## CuAgGe$_4$P$_6$ in Cm, No. 8
LDA results
remark: doubtful: it includes the strain energy of another functional's geometry
E$_{mix}$ (ref. CuGe$_2$P$_3$ and AgGe$_2$P$_3$, both Imm2): 6.789 meV per atom